DFT-r2SCAN predicts that substitutional Mo on the Zr site (MoZr) in baddeleyite (zirconium(IV) oxide) (M_tot = 1 μ_B at q = +1, M_tot = 2 μ_B at q = 0) (remark: from an extrapolated curve; such barriers missed their lab check, and real ones can be far lower) has a classical barrier to electron trapping by the defect in charge state +1, from configuration-coordinate curves of 0.35 eV.

HISS gives Hg on Ga's site in InGaZnO4 (space group P2/m) (with its cations ordered, net spin 1 μB at charge 0 and 0 μB at charge -1) (remark: such barriers missed their lab check, and real ones can be far lower) a classical barrier to electron trapping by the defect in charge state 0, from configuration-coordinate curves of 0.64 eV, a non-radiative electron-capture barrier by Marcus theory, starting from charge state 0 of 0.68 eV, a classical thermal barrier for hole capture from the 1D configuration-coordinate model, starting charge state -1 of 0.14 eV and a Marcus barrier for hole capture in charge state -1 of 0.10 eV.

DFT-r2SCAN gives Ir at an interstitial site (Ir_i) in monoclinic hafnium(IV) oxide (M_tot = 0 μ_B at q = +1, M_tot = 1 μ_B at q = 0) (remark: one charge is never the lowest (negative U); from an extrapolated curve; such barriers missed their lab check, and real ones can be far lower) a classical barrier to electron trapping by the defect in charge state +1, from configuration-coordinate curves of 0.18 eV and a non-radiative electron-capture barrier by Marcus theory, starting from charge state +1 of 0.20 eV.

DFT-HSE06 gives a defect pair of substitutional Cd on the Ga site and substitutional Si on the Ga site (CdGa–SiGa) in wurtzite gallium mononitride (M_tot = 1 μ_B at q = +1, M_tot = 0 μ_B at q = 0) (remark: such barriers missed their lab check, and real ones can be far lower) a classical barrier to electron trapping by the defect in charge state +1, from configuration-coordinate curves of 2.46 eV and a classical thermal barrier for hole capture from the 1D configuration-coordinate model, starting charge state 0 of 0.05 eV.

HISS predicts that a vacancy of O in alpha-Al2O3 (space group R-3c) (net spin 0 μB at charge 0 and 1 μB at charge -1) (remark: one charge is never the lowest (negative U); such barriers missed their lab check, and real ones can be far lower) has a classical barrier to electron trapping by the defect in charge state 0, from configuration-coordinate curves of 0.18 eV.

DFT-HSE06 predicts that Se on Si's site next to a vacancy of Si in diamond cubic Si (space group Fd-3m) (net spin 1 μB at charge +1 and 2 μB at charge 0) (remark: the spin is unsure; the carrier changes its orbital on the way; from an extrapolated curve; such barriers missed their lab check, and real ones can be far lower) has a classical thermal barrier for hole capture from the 1D configuration-coordinate model, starting charge state 0 of 0.14 eV.

DD-r2SCAN gives As on O's site in beta-Ga2O3 (space group C2/m) (on the O site with 4 Ga neighbours at a mean 2.01 Å, net spin 0 μB at charge +3 and 1 μB at charge +2, in a metastable form at charge +2) (remark: it has rearranged away from the named sites; one charge is never the lowest (negative U); the carrier changes its orbital on the way; from an extrapolated curve; such barriers missed their lab check, and real ones can be far lower) a classical barrier to electron trapping by the defect in charge state +3, from configuration-coordinate curves of 0.05 eV and a non-radiative electron-capture barrier by Marcus theory, starting from charge state +3 of 0.05 eV.

DD-r2SCAN gives S on O's site in bixbyite In2O3 (space group Ia-3) (net spin 0 μB at charge +2 and 1 μB at charge +1) (remark: a lower electronic state was found; one charge is never the lowest (negative U); the host also self-traps holes; such barriers missed their lab check, and real ones can be far lower) a classical thermal barrier for hole capture from the 1D configuration-coordinate model, starting charge state +1 of 0.00 eV.

DD-r2SCAN gives interstitial Pt in beta-Si3N4 (space group P63/m) (net spin 0 μB at charge 0 and 1 μB at charge -1) (remark: one charge is never the lowest (negative U); from an extrapolated curve; such barriers missed their lab check, and real ones can be far lower) a classical barrier to electron trapping by the defect in charge state 0, from configuration-coordinate curves of 0.26 eV.

HISS predicts that Cr on Si's site in alpha-quartz SiO2 (space group P3221) (net spin 2 μB at charge 0 and 3 μB at charge -1) (remark: from an extrapolated curve; such barriers missed their lab check, and real ones can be far lower) has a classical barrier to electron trapping by the defect in charge state 0, from configuration-coordinate curves of 0.79 eV.

HISS predicts that substitutional O (OGe) in germanium-I (M_tot = 0 μ_B at q = 0, M_tot = 1 μ_B at q = -1) (remark: it has rearranged away from the named sites; such barriers missed their lab check, and real ones can be far lower) has a classical barrier to electron trapping by the defect in charge state 0, from configuration-coordinate curves of 0.61 eV, a non-radiative electron-capture barrier by Marcus theory, starting from charge state 0 of 0.51 eV and a Marcus barrier for hole capture in charge state -1 of 0.20 eV.

DFT-r2SCAN gives interstitial Ag in 4H-SiC (space group P63mc) (net spin 1 μB at charge 0 and 0 μB at charge -1, in a metastable form at charge -1) (remark: one charge is never the lowest (negative U); such barriers missed their lab check, and real ones can be far lower) a classical barrier to electron trapping by the defect in charge state 0, from configuration-coordinate curves of 0.00 eV, a non-radiative electron-capture barrier by Marcus theory, starting from charge state 0 of 0.00 eV and a Marcus barrier for hole capture in charge state -1 of 1.80 eV.

DFT-r2SCAN gives the Si vacancy (VSi) in zinc-blende SiGe (alloy with ordered site occupancy, spin-only moment 3 μ_B at charge state -1, 2 μ_B at charge state -2) (remark: the spin is unsure; from an extrapolated curve; such barriers missed their lab check, and real ones can be far lower) a classical thermal barrier for hole capture from the 1D configuration-coordinate model, starting charge state -2 of 0.54 eV.

DFT-r2SCAN gives the Si vacancy (VSi) in sinoite (disilicon dinitride oxide) (spin state with total moment 0 μB for defect charge 0 and 1 μB for defect charge -1, metastable form of the defect at charge -1) (remark: one charge is never the lowest (negative U); such barriers missed their lab check, and real ones can be far lower) a classical barrier to electron trapping by the defect in charge state 0, from configuration-coordinate curves of 0.97 eV, a non-radiative electron-capture barrier by Marcus theory, starting from charge state 0 of 0.95 eV, a classical thermal barrier for hole capture from the 1D configuration-coordinate model, starting charge state -1 of 0.77 eV and a Marcus barrier for hole capture in charge state -1 of 0.54 eV.

HISS predicts that the Hf vacancy (VHf) in zircon-type hafnium(IV) silicate (M_tot = 1 μ_B at q = +1, M_tot = 0 μ_B at q = 0) (remark: such barriers missed their lab check, and real ones can be far lower) has a classical thermal barrier for hole capture from the 1D configuration-coordinate model, starting charge state 0 of 0.00 eV and a Marcus barrier for hole capture in charge state 0 of 0.00 eV.